Calculated properties

* CaWO4 (C2/c, no. 15): r²SCAN net magnetic moment μ 0.00 μB per atom
* GeAs2Te4 (R-3m), Ge vacancy: a hydrogen-like model (on r²SCAN+rVV10's band mass) (remark: a hydrogen-like estimate) DD-RSH-CAM acceptor ionisation energy of the defect, measured from the valence band edge 0.00 eV, depth of the deepest CTL from the closest band edge (DD-RSH-CAM functional) 0.00 eV